We ran DFT (r2SCAN) on Cu2Sb on GaAs(001) and found that its interface energy is 0.73 J/m².
We ran DFT (r2SCAN) on Rh2P on ZnS(110) and found that its interface energy is 1.28 J/m².